Simulation summary

ordered Sr₀.₂Ca₀.₈O (space group C2/m, #12) by AFQMC on cohesion (with the RPA's size correction) => cohesive energy by AFQMC 5.42 eV per atom, share of the cohesive energy that comes from correlation 33 %